Within HSE06-D3(BJ)//r2SCAN+rVV10, the ligand transfer O* + SOCl2 → O-SOCl* + Cl*, which hands Cl to a top Y atom (originally bonded to 5 O) on clean Y2O3(111), bixbyite (D5_3) structure (in-plane supercell area: 1.94 nm2) (remark: not checked against measurements) is found to have an adsorption energy before reaction (negative if bound) of -1.46 eV and a reaction energy referenced to the separated reactants of -2.24 eV.
Within HSE06 on r2SCAN geometries, an O atom (neighbours Ga at 1.82 Å (which has 3 O), Zn at 2.07 Å (4 O), Zn at 2.12 Å (5 O), In at 2.38 Å (6 O); 2.65 Å from the defect) at an O vacancy (charge +1; the missing O was bonded to 2 Ga and 1 Zn; nearest metals Ga at 1.8 Å, Ga at 2.0 Å, Zn at 2.5 Å, Zn at 3.1 Å and In at 3.3 Å) in amorphous InGaZnO4 (cooled at 270 K/ps) (remark: a learned potential made the glass; this form is never the stable one in HSE06) is found to have a l = 0 component of the spin population in the atom's PAW augmentation sphere of 0.005 electrons and a np↑ − np↓ within the atomic PAW sphere of 0.078 electrons.
The reaction Si(nPr)(OMe)3 → C6H15O3Si* + H* (by C-H scission; Si(nPr)(OMe)3 = trimethoxy(propyl)silane) on pristine Cu(111) (1.48 nm² periodic slab model) was studied in r2SCAN+rVV10 (remark: this method missed its lab check on barriers), where its barrier height measured from the adsorbed state equals 1.35 eV and its transition-state level, with the zero of energy at the separated reactants equals 0.07 eV.
Nickel at a substitutional site in hcp titanium was studied in PBEsol (remark: this method missed its lab check), where its lowest eigenvalue of the elastic dipole tensor (positive for lattice expansion) equals -6.8 eV, its intermediate principal elastic dipole component (sign convention: positive = expansive) equals -5.7 eV and its largest eigenvalue of the defect force-dipole tensor (positive when the defect expands the lattice) equals -5.7 eV.
Within PBE0-D3(BJ), the gas-phase reaction Sn(OiPr)4 + H2O → Sn(OH)(OiPr)3 + iPrOH (remark: not checked against measurements) is found to have a reaction enthalpy at 298 K of 6.8 kJ mol⁻¹ and a ΔrS(298 K, 1 bar) of 58 J/(mol K).
Within r2SCAN on r2SCAN+rVV10 geometries, a surface O atom (bonded to H and 2 La, and to Mo of the adsorbate; donating an H bond to O; 0.3 Å below the adsorbate-free surface's top heavy atom) beside the adsorbed product of the step O-H* + MoO2Cl2 → O-MoO2Cl* + HCl on (0001) face of hexagonal-phase La2O3 after hydroxylation, with OH at an areal density of 10.0 nm⁻² (adsorbed at an areal density of 0.83/nm²) (remark: one of several forms of this termination; the surface is metastable, as it has a lower form; the product may have lower forms; a little less sure, as it converged slowly) is found to have a final-state Bader charge of O, including the core-hole charge of -0.86 e.
Within PBEsol ΔSCF on HSE06 geometries, a Si atom (bonded to 4 Si at 2.35 to 2.44 Å; 1.4 Å from the defect's centre; 0.8 Å into the Si from the interface) at an O vacancy (charge 0; 0.2 Å into the amorphous SiO2 from the interface) in a stack of SiO2 film on the Si(110) substrate (remark: atoms' shifts narrowly missed their lab check; one small model of the interface; the frozen core made Si's shifts 12% too large in test molecules) is found to have an EB(Si 2p, with defect) − EB(Si 2p, same atom without defect) of -0.67 eV, a Si 2p chemical shift due to initial-state effects, relative to the same atom in the defect-free system of -0.41 eV and a Si 2p ΔBE, final-state part (with defect minus without, same atom) of -0.26 eV.
Within ωB97M-V//PBE0-D3(BJ), the gas-phase reaction Sb(OiPr)3 + H2O → Sb(OH)(OiPr)2 + iPrOH (remark: not checked against measurements) is found to have a reaction enthalpy at 298 K of 2.8 kJ mol⁻¹, a free energy change ΔG for the reaction at 298 K, 1 bar of -9 kJ mol⁻¹, a free energy change ΔG for the reaction at 500 K, 1 bar of -19 kJ mol⁻¹ and a free energy change ΔG for the reaction at 700 K, 1 bar of -29 kJ mol⁻¹.
an isolated pair of neutral Li and Sr atoms (lowest electronic state found, classical scattering by the repulsive part of the potential, by centre-of-mass energy) was studied in scalar-relativistic Hartree-Fock (remark: not checked against measurements), where its diffusion cross section at 100 eV equals 2.20 Å², its diffusion cross section at 300 eV equals 1.05 Å², its diffusion cross section at 1000 eV equals 0.423 Å² and its diffusion cross section at 3000 eV equals 0.152 Å².
the Si-N hydrolysis step in acidic wet etching of SiCN (modeled by the Si(NH2)3-N(CH3)SiH3 cluster) with aqueous H3O⁺ (3 additional explicit water molecules, 1 M etchant, associative mechanism) was studied in ωB97M-V/C-PCM//B3LYP-D4 (remark: this method missed its lab check), where its Gibbs energy of the seventh transition state relative to the separated reactants (Si-N breaks, 25 °C) equals -57.5 kJ/mol and its free energy of the product complex with respect to the isolated reactants at 25 °C equals -142.5 kJ mol⁻¹.
the aqueous conversion of [In(CH3N5)(OH)(H2O)4]²⁺ (octahedral, singlet, ligand bound by 1 ring N, protonated at ring N) to [In(CH3N5)(OH)(H2O)5]²⁺ (pentagonal bipyramidal, singlet, ligand bound by 1 ring N, protonated at ring N) (balanced by liquid water; ligand, in any protonation state: 5-aminotetrazolate) was studied in r2SCAN-D4/SMD//B3LYP-D4 with no outer waters (remark: not checked against measurements), where its ΔG⦵ at 25 °C equals 20.9 kJ mol⁻¹.
Chlorine incorporated on the nitrogen sublattice in zinc-blende boron nitride was studied in DD-RSH-CAM, where its shortest Cl–B separation, defect charge -1 equals 1.78 Å, its Cl off-site displacement, q = -1 equals 0.01 Å, its shortest Cl–B separation, defect charge -2 equals 1.77 Å and its Cl off-site displacement, q = -2 equals 0.01 Å.
Within r²SCAN, polar orthorhombic (Pca21) HfO2 with In on 12.5% of the cation sites and compensating vacancies on 3.12% of the O sites (stress-free, one quasi-random Hf28In4O62 cell, single domain, axis 1 the long one and 3 along the polarization as counted from fluorite) (remark: not checked against measurements) is found to have a C11 of 337 GPa, a C22 of 383 GPa, a C33 of 379 GPa, a C23 of 130 GPa, a C13 of 101 GPa and a C12 of 136 GPa.
Within DD-PBE0 on r2SCAN geometries, an added Mo atom in a-Zn2SiO4 (defect charge +4, EF at mid-gap, mean over cells (lowest-energy site in each)) (remark: not checked against measurements; a learned potential made the glass) is found to have an insertion energy relative to an isolated Mo atom of -5.97 eV.
Within r2SCAN+rVV10 with PBEsol's Born charges and ε∞, rutile TiO2 with 1 Ti replaced by Ge in a supercell of 8 formula units (coherent (110) film at +2% biaxial strain, one C2/m domain, ideal rutile axes chosen so that a ≤ b, 0 K, strain held constant) (remark: this method missed its lab check; functionals disagree on whether it's polar; for one orientation of the dopants; the soft mode is very sensitive to the pseudopotentials; undoped rutile TiO2 comes out much too soft) is found to have a ΔD/(ε0 ΔE) normal to the film between E = ±1 MV/cm of 117, a change in out-of-plane polarization from 0 to 1 MV/cm of 10.31 μC/cm² and an energy stored per unit volume at a through-thickness field of 1 MV/cm of 4.89 J/cm³.
Lanthanum incorporated on the titanium sublattice in cubic STO (Pm-3m, #221) was studied in r2SCAN with HSE06 band edges (remark: this method missed its lab check on levels), where its no-phonon line energy for electron trapping by the defect in charge state 0 equals 2.63 eV, its reorganization energy for electron capture by the q = 0 defect equals 1.34 eV, its average phonon energy ⟨ħω⟩ for electron trapping at a defect of charge 0 equals 63 meV, its HR factor S, lower limit (e⁻ capture, charge state 0) equals 21.4, its classical nonradiative multiphonon (NMP) barrier for electron capture in charge state 0 equals 0.31 eV and its emission FWHM at room temperature for electron capture in charge state 0 equals 0.75 eV.
the gas-phase dissociation CoH(CO)3⁻ → CoH(CO)2⁻ + CO was studied in ωB97M-V//ωB97X-D3(BJ) (remark: not checked against measurements; unsure, as CCSD(T) disagrees; the double hybrid and the other functionals disagree), where its reaction energy for dissociation at 0 K equals 1.51 eV.
An O atom (bonded to Ru, and to 3 Ru of the surface; one of 2 alike) of intact adsorbed RuO4 on Ru(0001), with a quarter layer of O in hcp hollows (2×2) (coverage 0.99 per nm²) was studied in PBEsol ΔSCF on r2SCAN+rVV10 geometries (remark: its lab check passed, but had no case like this; partly dissociated, with a bond stretched by over 18%; at best metastable, as a reacted form is lower), where its O 1s core-level binding energy (CLBE, Fermi-level reference, aligned to one measured peak) equals 530.68 eV.
An O atom (neighbours Zn at 1.95 Å (which has 4 O), In at 2.07 Å (6 O), In at 2.12 Å (5 O); 2.42 Å from the defect) at an O vacancy holding two H (charge +1; as two H on metals; the missing O was bonded to 3 In and 1 Zn; nearest metals In at 2.0 Å, Zn at 2.1 Å, In at 2.3 Å, In at 2.5 Å and Zn at 3.6 Å) in amorphous In-Ga-Zn-O (In:Ga:Zn = 2:1:2) was studied in LAK on r2SCAN geometries (remark: a learned potential made the glass; the structure isn't a minimum in HSE06; this form is never the stable one in HSE06), where its ¹⁷O isotropic hyperfine coupling constant equals -30.2 MHz, its principal ¹⁷O hyperfine coupling constant of smallest magnitude equals -9.0 MHz, its principal ¹⁷O HFCC (middle in magnitude) equals -9.4 MHz and its principal ¹⁷O hyperfine coupling constant of largest magnitude equals -72.2 MHz.
Within DD-PBE0, an O vacancy binding two H atoms in a-In2O3 (site-averaged, EF at the CBM, relative to ½O2 and ½H2) (remark: a learned potential made the glass; not checked against measurements) is found to have a defect formation energy, q = +2 of 2.02 eV and a defect formation energy, q = 0 of 3.87 eV.
The reaction Ru(PhEt)(Et-chd·H)* + H2 → RuH(PhEt)* + Et-chd·H2 on OH-terminated amorphous SiO2 (4.1 groups/nm²) bearing O-Ru(PhEt)(Et-chd·H)* formed from Ru(PhEt)(Et-chd) and O-H* (supercell area 1.45 nm², p_gas = 10 Pa) was studied in transition-state theory on optB88-vdW//r2SCAN+rVV10 (remark: not checked against measurements; one patch of a glass that a learned potential made; the precursor's own reaction is doubtful; the slab has a lower form), where its Ea for desorption of the gaseous product (Arrhenius, 250 °C) equals 0.79 eV and its log10 of the desorption rate constant of the gaseous product in s⁻¹ at 250 °C equals 9.8.
Within rev-vdW-DF2, SiF3CH3 on Si-terminated NiSi2(111) (remark: this method missed its lab check on binding energies) is found to have a ΔG_ads (harmonic approximation, 200 °C, 10 Pa) of 0.86 eV, a ΔG_ads (harmonic approximation, 300 °C, 10 Pa) of 1.09 eV and a ΔG_ads (harmonic approximation, 400 °C, 10 Pa) of 1.30 eV.
Within LAK on r2SCAN geometries, a Ga atom (neighbours O at 1.89, 1.91, 1.92, 1.93 and 2.13 Å; nearest metal Zn at 2.78 Å; 4.65 Å from the defect) at an O vacancy (charge +1; the missing O was bonded to 3 Ga; nearest metals Ga at 1.8 Å, Ga at 2.0 Å, Ga at 2.3 Å, Ga at 3.2 Å and Ga at 3.7 Å) in amorphous Ga-Zn-O with Ga:Zn = 5:1 (remark: a learned potential made the glass; this form is never the stable one in HSE06) is found to have a l = 0 component of the spin population in the atom's PAW augmentation sphere of 0.003 electrons, a np↑ − np↓ within the atomic PAW sphere of 0.003 electrons and a d-orbital spin population in the atom's PAW sphere of 0.001 electrons.
One He atom in a-SiCN:H with 39 at.% H (modeled as Si36N22C28H54) (transition state with closest guest–host pair He···H at 2.09 Å, in one cell's bottleneck centred 1.96 Å from the nearest atom of the glass without the guest) was studied in r2SCAN+rVV10 (remark: the glass is a bond-switching model), where its harmonic wavenumber ν̃ of the highest-frequency guest mode in a rigid glass matrix equals 290 cm⁻¹ and its 2nd highest harmonic frequency from the guest-only partial Hessian equals 210 cm⁻¹.
Within ωB97M-V//ωB97X-D3(BJ), gaseous IrF(CO)2 (name: dicarbonylfluoroiridium) is found to have a ground state multiplicity M of 1.
the gas-phase dissociative ionization e⁻ + OsS3 → OsS2 + S⁺ + 2 e⁻ was studied in CCSD(T)//ωB97X-D3(BJ) (remark: not checked against measurements; a large triples correction), where its thermodynamic threshold (T = 0 K) equals 15.16 eV.
a Ga DB (As_2O back-bonded) near Al2O3/GaAs(001) with Ga termination (0.8 Å into the GaAs from interface 1, the upper cation-terminated (001) face of GaAs against Al2O3, total charge 0, reaction: Ga• + H2O → Ga-OH + H) was studied in LC-ωPBE (remark: one path at one site in one model; the released atom ends up bonded, not free; an end point may not be fully relaxed; more than one step, with one saddle converged; not checked against measurements), where its Ea,fwd equals 0.93 eV.
Within ωB97M-V/C-PCM//B3LYP-D4, the aqueous oxidation of the Ga-P bond of Ga(OH)2(H2O)-PH2 (a cluster model of GaP) by Br2 (3 further explicit waters, etchant at 1 mol/L, multistep oxidation) (remark: this method missed its lab check; includes the metal's uptake of water; the metal may hold too few waters) is found to have a G(reactant complex) − G(separated reactants) at 25 °C of -0.5 kJ mol⁻¹, a Gibbs energy of the first intermediate relative to the separated reactants (with the bond whole and no new group other than water on the metal after the oxidant has split, 25 °C) of -143.5 kJ/mol, a Gibbs energy of the second intermediate relative to the separated reactants (with the bond whole and no new group other than water on the metal after the oxidant has split, 25 °C) of -159.9 kJ/mol, a Gibbs energy of the third intermediate relative to the separated reactants (with the bond whole and a new group other than water on the metal after the oxidant has split, 25 °C) of -177.2 kJ/mol, a Gibbs free energy change at 25 °C on going from the separated reactants to transition state 4 (breaking of the Ga-P bond) of -165.3 kJ mol⁻¹ and a free energy of the product complex with respect to the isolated reactants at 25 °C of -285.1 kJ mol⁻¹.
Within r2SCAN+rVV10, the etch step *Si + *NH2 + HCl(g) → *Si-Cl + NH3(g) (HCl turning NH2 into NH3; once the site has reacted with 2 HCl) on β-Si3N4(0001) (clean surface) (lateral cell size: 1.50 nm²) (remark: not checked against measurements; the surface is metastable, as it has a lower form) is found to have a barrier height ΔE‡ above the adsorbed pre-reaction complex of 0.55 eV, a transition-state energy minus the sum of the isolated reactant energies of -0.19 eV, an energy barrier for the back reaction from the adsorbed product complex of 2.04 eV and an overall activation barrier including desorption (largest uphill energy difference from any state to a later one) of 2.20 eV.
loss of one H atom from adsorbed CH3C(CH2)C(CH2)CH2 to the surface, forming CH3C(CH)C(CH2)CH2* and H*, on Al-terminated RuAl(100) was studied in optB88-vdW//rev-vdW-DF2 (remark: not checked against measurements), where its reaction energy relative to isolated adsorbed species, without coadsorbate interactions equals 0.49 eV.
Within LC-ωPBE-D3(BJ)/SMD//B3LYP-D4 with no outer waters and a literature proton hydration energy, the aqueous protolytic equilibrium [CoCl(H2O)5]²⁺ ⇄ [CoCl(OH)(H2O)4]⁺ + H⁺ (remark: the same calculation in ωB97M-V/SMD missed its lab check; the method's mean absolute error on like measurements is 4.1 log units; a closed shell was kept, though an open one is lower; a species may have a lower form) is found to have a dissociation constant (pKa, 25 °C) of -1.1.
Within a collision-limit estimate on ωB97M-V//PBE0-D3(BJ), the gas-phase reaction MoCl4(OiPr) → MoCl4 + OiPr (remark: not checked against measurements; unsure, as CCSD(T) disagrees) is found to have a log10 k∞ (s⁻¹), upper bound, 200 °C of -6.0, a log10 k∞ (s⁻¹), upper bound, 300 °C of -1.7 and a log10 k∞ (s⁻¹), upper bound, 400 °C of 1.4.